First-principles data

## Ga5AlN6 (P3m1)
r2SCAN results
D_calc: 5.671 g/cm^3
average nearest-neighbor distance: 1.931 Å
unit-cell parameter a: 3.165 Å
c-axis length: 15.51 Å
average distance from the N site to its 4 nearest neighbors: 1.939 Å